Simulation summary

[HISS] TaNi4 [I4/m]: density of states within about 0.2 eV of the Fermi level = 0.551 states/eV per atom
[rev-vdW-DF2] HfTa4 [C2/m]: density of states within about 0.2 eV of the Fermi level = 1.487 states/eV per atom
[DFT-LDA] HfPtGe [P-62m]: density of states within about 0.2 eV of the Fermi level = 0.361 states/eV per atom
[r²SCAN+SOC] Mg2Pd [I4/mmm]: density of states within about 0.2 eV of the Fermi level = 0.351 states/eV per atom, mean Fermi velocity = 9.030 10⁵ m/s
[DFT (r2SCAN)] Hf2Mo2CN2 [Imm2], on the lattice of Hf2Nb2CN2: density of states within about 0.2 eV of the Fermi level = 0.459 states/eV per atom
[mBEEF] MnP-type NiGe, -0.8% biaxial strain in the (010) plane: density of states within about 0.2 eV of the Fermi level = 0.298 states/eV per atom
[revTPSS] Si4Ge3Sn [Cm]: density of states within about 0.2 eV of the Fermi level = 0.030 states/eV per atom
[DFT (r2SCAN)] TaWV4 [Cmmm]: density of states within about 0.2 eV of the Fermi level = 1.357 states/eV per atom, shear modulus (Hill average) = 43.57 GPa, Young's modulus (Hill average) = 122.4 GPa, Poisson's ratio (Hill average) = 0.404, longitudinal speed of sound in a polycrystal = 4.987 km/s, transverse speed of sound in a polycrystal = 2.000 km/s
[DFT (PBEsol)] ScHf2N2 [Immm], on the lattice of ScTi2N2: density of states within about 0.2 eV of the Fermi level = 0.505 states/eV per atom, Drude plasma energy (mean over directions) = 4.454 eV, resistivity times mean free path, ρλ (mean over directions) = 12.41 10⁻¹⁶ Ω m²
[rVV10] VMoSSe3 [P3m1]: density of states within about 0.2 eV of the Fermi level = 0.178 states/eV per atom, spin polarisation near the Fermi level = -55.96 %, largest spin moment on one atom = 0.914 μB
[DFT-LDA] Fe6ZnGe [P4/mmm], +1.6% biaxial strain in the (001) plane, other dimensions held: density of states within about 0.2 eV of the Fermi level = 0.613 states/eV per atom, spin polarisation near the Fermi level = -13.59 %, largest spin moment on one atom = 2.400 μB
[HISS] Sc2SiTe [R3m]: density of states within about 0.2 eV of the Fermi level = 0.103 states/eV per atom